Task: estimate the r2SCAN result for RuReCl6 (space group P-31m).
Answer: net magnetic moment 0.00 μB per atom

Q: What does r2SCAN give for NiPdSi (space group Pnma)?
A: The net magnetic moment is 0.00 μB per atom.

Q: What does HSEsol give for BiCu2TeBr3 (space group P3m1)?
A: The net magnetic moment is 0.00 μB per atom.

Q: What does r2SCAN give for Lu2ReO5 (space group I4/m)?
A: The net magnetic moment is 0.00 μB per atom.

Q: What does HSEsol give for orthorhombic Rb2SiP2 (space group Ibam, No. 72)?
A: The net magnetic moment is 0.00 μB per atom.

Task: estimate the r²SCAN+rVV10 result for rhombohedral GeBrCl (space group R-3, No. 148).
Answer: net magnetic moment 0.00 μB per atom

Q: What does r2SCAN give for orthorhombic La2(CN2)NI (space group Cmmm, No. 65)?
A: The net magnetic moment is 0.00 μB per atom.

Q: What does r2SCAN give for orthorhombic BaSrMn2P4 (space group Amm2, No. 38)?
A: The net magnetic moment is 0.00 μB per atom.

Task: estimate the r²SCAN+U result for CuCoO(PO4) (space group Imma).
Answer: net magnetic moment 0.12 μB per atom

Task: estimate the r2SCAN result for tetragonal Sc3RhN (space group P4/nmm, No. 129).
Answer: net magnetic moment 0.00 μB per atom

Task: estimate the r2SCAN result for monoclinic KSr2ScSe4 (space group C2/m, No. 12).
Answer: net magnetic moment 0.00 μB per atom

Task: estimate the PBE result for orthorhombic Mn9Co8B2 (space group Cmmm, No. 65).
Answer: net magnetic moment 1.78 μB per atom

Q: What does r²SCAN+rVV10 give for tetragonal Li3PaSe4 (space group I4/mmm, No. 139)?
A: The net magnetic moment is 0.00 μB per atom.

Task: estimate the r2SCAN result for rhombohedral CsSbBr6 (space group R-3, No. 148).
Answer: net magnetic moment 0.00 μB per atom

Q: What does r2SCAN give for tetragonal LiCuMnSe2 (space group I-4, No. 82)?
A: The net magnetic moment is 0.00 μB per atom.

Q: What does r²SCAN+U give for cubic potassium manganese chloride (KMnCl3) (space group Pm-3m, No. 221)?
A: The net magnetic moment is 0.00 μB per atom.

Q: What does r²SCAN+rVV10 give for rhombohedral CaBi2S3Br2 (space group R-3m, No. 166)?
A: The net magnetic moment is 0.00 μB per atom.

Task: estimate the r²SCAN+U+rVV10 result for monoclinic MnV3(OH)12 (space group Pc, No. 7) (remark: the magnetic order is undecided).
Answer: net magnetic moment 0.36 μB per atom

Task: estimate the r2SCAN result for tetragonal cesium tetraperoxotantalate (Cs3Ta(O2)4) (space group I-42m, No. 121).
Answer: net magnetic moment 0.00 μB per atom

Q: What does r2SCAN give for tetragonal Zr2MnH6 (space group I4/mmm, No. 139)?
A: The net magnetic moment is 0.00 μB per atom.

Q: What does r2SCAN give for monoclinic LiYSiO4 (space group P21/c, No. 14)?
A: The net magnetic moment is 0.00 μB per atom.

Task: estimate the r²SCAN+rVV10 result for KAgTe (space group Pnma).
Answer: net magnetic moment 0.00 μB per atom

Q: What does r²SCAN+rVV10 give for monoclinic NbSeCl (space group P21/m, No. 11)?
A: The net magnetic moment is 0.00 μB per atom.

Q: What does PBE give for tetragonal Hg2AlF4 (space group I4/mmm, No. 139)?
A: The net magnetic moment is 0.00 μB per atom.